First-principles data

Within ωB97M-V/SMD//B3LYP-D4, the transition state in the aqueous oxidation of the Ge-H bond of Ge(SiH3)3-H (a cluster model of SiGe) by ClO⁻ (3 further explicit waters, etchant at 1 mol/L, one-step oxidation; at this point: Ge-O forms, H-O forms, Ge-H breaks and O-Cl breaks) is found to have a bond order (Wiberg) of the Ge–H linkage to the departing fragment of 0.65, an IAO atomic charge at the Ge centre of -0.11 e, an IAO charge on the leaving H of 0.07 e and a Wiberg index for the partially formed Ge-O bond of 0.12.